Computed values

Q: What does r2SCAN give for the (010) surface of Cu4ZnAl [C2/m] (7.0 Å film)?
A: The surface energy is 1.69 J/m2.

Task: estimate the HSE06 result for the point defect Si_P in Rb2Mg3GeP4 [C222, no. 21] (site fraction 1/16).
Answer: theoretical widest gap near the Fermi level 0.898 eV, theoretical gap between filled and empty levels 0.898 eV, net spin moment of the cell 1 μB and largest spin moment on one atom 0.296 μB